DFT results

[GGA-PBE] Ga2Ni3Sb2(001) (C2/m, no. 12), slab thickness = 5.1 Å: computed band-gap energy = 0.0 eV